Calculations on a surface O atom (bonded to 3 La, and to C of the adsorbate; 0.3 Å below the adsorbate-free surface's top heavy atom) beside intact adsorbed acetylacetone (enol) on hydroxylated hexagonal La₂O₃(0001) (10.0 OH/nm²) (adsorbed at an areal density of 0.83/nm²) with r2SCAN+rVV10 (remark: one of several forms of this termination; the surface is metastable, as it has a lower form; at best metastable, as a reacted form is lower; a bond of the surface opens) yield a length of the shortest oxygen–lanthanum bond of 2.48 Å, an O-La bond length (max) of 2.86 Å and an O–C bond length to the adsorbate of 1.40 Å.